Crystal & Space group & Case & Method & Remark & Result \\
\hline
α-GeTe & - & (11-20)-oriented surface, slab thickness = 8.3 Å & PBEsol & - & mean nearest-neighbor separation 2.771 Å; vertical distance between the film's topmost and bottommost nuclei 6.456 Å; min. internuclear distance 2.769 Å \\
GeBi2S2Te2 & R3m, rhombohedral & freestanding sheet, 2 ML & rev-vdW-DF2 & - & mean nearest-neighbor separation 2.878 Å; vertical distance between the top and bottom atoms 23.97 Å; average interlayer spacing 13.34 Å \\
L12 Pt3Zn & Pm-3m, cubic & (111)-oriented surface, slab thickness = 4.5 Å & PBEsol & - & mean nearest-neighbor separation 2.690 Å; vertical distance between the film's topmost and bottommost nuclei 2.319 Å; min. internuclear distance 2.676 Å \\
MnS & Fm-3m, cubic & (001)-oriented surface, slab thickness = 14.9 Å & PBEsol & not the ground state & mean nearest-neighbor separation 2.445 Å; vertical distance between the film's topmost and bottommost nuclei 12.60 Å; min. internuclear distance 2.416 Å \\
ordered Sc0.8Al0.2N & I4/m, tetragonal & (110)-oriented surface, slab thickness = 14.7 Å & PBEsol & - & mean nearest-neighbor separation 2.107 Å; vertical distance between the film's topmost and bottommost nuclei 13.51 Å; min. internuclear distance 1.980 Å \\
Ga4AlAs4Sb & Cm, monoclinic & (010)-oriented surface, slab thickness = 6.1 Å & PBEsol & - & mean nearest-neighbor separation 2.465 Å; vertical distance between the film's topmost and bottommost nuclei 4.843 Å; min. internuclear distance 2.429 Å \\
O1-NiO2 & P-3m1 & sheet, 3 layers & PBE+D3(BJ) & - & mean nearest-neighbor separation 1.881 Å; vertical distance between the top and bottom atoms 10.80 Å; average interlayer spacing 4.454 Å \\
Ti2O & - & film, in (10-10) orientation,, ~10 Å thick, outermost Ti replaced by Ag & PBE & - & mean nearest-neighbor separation 2.104 Å; vertical distance between the top and bottom atoms 9.851 Å; d_NN between a substituted site and the rest of the film 2.646 Å \\
α-PtO2 & P-3m1, trigonal & freestanding sheet, 2 ML & r2SCAN+D3(BJ) & - & mean nearest-neighbor separation 2.034 Å; vertical distance between the top and bottom atoms 6.027 Å; average interlayer spacing 4.142 Å \\
InCu3O2 & R-3m, rhombohedral & (0001)-oriented surface, slab thickness = 13.0 Å & PBEsol & - & mean nearest-neighbor separation 1.931 Å; vertical distance between the film's topmost and bottommost nuclei 10.60 Å; min. internuclear distance 1.821 Å \\
Ca3GaAl2Sb & Imm2 & (100) surface, 6.5 Å film & PBE & - & mean nearest-neighbor separation 2.842 Å; vertical distance between the film's topmost and bottommost nuclei 4.964 Å; min. internuclear distance 2.508 Å \\
Ta2NbC3 & Immm, orthorhombic & (010)-oriented surface, slab thickness = 9.0 Å & PBE & - & mean nearest-neighbor separation 2.138 Å; vertical distance between the film's topmost and bottommost nuclei 6.824 Å; min. internuclear distance 2.047 Å \\